DFT results

Compound, System, Functional, Remark, Result
α-cristobalite SiO₂(101) surface with 4.9 single silanol groups per nm², "band of the bend of OH bonded to Si (the higher in wavenumber of 2 such; one mode per cell) at the reacting site before the step Hf-O-H* + ZnEt2 → Hf-O-ZnEt* + C2H6 (earlier: HfCl4 binds at O-H and loses Cl as HCl, then H2O replaces the grafted group's Cl with OH, releasing HCl (three times)), cell area 1.6 nm²", GGA-PBEsol, "not checked against measurements; rough, from few k-points", "infrared intensity (per cell, summed over both in-plane directions) 40 km/mol"
"Si(100)-(2×1), with one H on each dimer atom", "band of the wag of H bonded to two B (mixed with the motion of the slab's own bonds; Si-B stretch of BH bonded to B and Si; the lower in wavenumber of 2 such; one mode per cell) at the reacting site after the step Si-H* + B2H6 → Si-B2H5* + H2, 1.2 nm² cell", GGA-PBEsol, not checked against measurements; the product may have lower forms, "infrared intensity (per cell, field normal to the surface) 3.1 km/mol"
clean Mo(110) surface, "band of the symmetric Mo-N stretch of NH bonded to three Mo (one mode per cell) at the reacting site after the step NH2* → NH* + H* (earlier: NH2 is adsorbed alone), cell area 1.1 nm²", GGA-PBEsol, not checked against measurements; the product may have lower forms, "infrared intensity (per cell, field normal to the surface) 0.6 km/mol"
AlN(101̄0) passivated with one NH₂ group on every outermost Al and one H atom on every outermost N, "band of the wag of NH2 bonded to Al (mixed with the torsion of NH2 bonded to Al; 5 modes per cell) at the reacting site before the step N-H* + MoO2Cl2 → N-MoO2Cl* + HCl, cell area 0.9 nm²", r2SCAN+rVV10, "not checked against measurements; less sure, as it couples to atoms that were held", "infrared intensity (per cell, field normal to the surface) 1.6 km/mol"
amorphous HfO₂ surface with 6.7 OH groups per nm², "band of the Hf-O stretch of OH bonded to two Hf (one mode per cell) at the reacting site after the step O-H* + HfCl4 → O-HfCl3* + HCl, cell area 1.2 nm²", rev-vdW-DF2, "not checked against measurements; one small patch, and a learned potential made the glass; the product may have lower forms; less sure, as it couples to atoms that were held", "infrared intensity (per cell, field normal to the surface) 2.8 km/mol"
clean Ru(0001) surface, "band of the C-C stretch of CH bonded to two C and Ru (mixed with the skeletal bend at Ru bonded to two C and 9 Ru; the 2nd highest in wavenumber of 3 such; one mode per cell) at the reacting site before the step C5H5* → C5H4* + H* (earlier: Cp is adsorbed alone), cell area 1.0 nm²", r2SCAN+rVV10, not checked against measurements, "infrared intensity (per cell, field normal to the surface) 1.6 km/mol"
β-Si3N4(0001) with 6.0 NH2 and 6.0 NH per nm², "band of the symmetric N-H stretch of weakly hydrogen-bonded NH2 bonded to Hf and Si (the higher in wavenumber of 2 such; one mode per cell) at the reacting site after the step N-HfCl2(NH2)* + NH3 → N-HfCl(NH2)2* + HCl (earlier: HfCl4 binds at N-H and loses Cl as HCl, then NH3 replaces the grafted group's Cl with NH2, releasing HCl), 1.5 nm² cell", GGA-PBEsol, not checked against measurements; the product may have lower forms, "infrared intensity (per cell, field normal to the surface) 0.7 km/mol"
amorphous InGaZnO₄ surface with 6.9 OH groups per nm², "band of the symmetric Si-H stretch of SiH2 bonded to two O (one mode per cell) at the reacting site after the step O-SiH3* + H2O → O-SiH2(OH)* + H2 (earlier: SiH3(NiPr2) binds at O-H and loses NiPr2 as HNiPr2), cell area 1.2 nm²", GGA-PBEsol, "not checked against measurements; one small patch, and a learned potential made the glass; the product may have lower forms", "infrared intensity (per cell, field normal to the surface) 8.3 km/mol"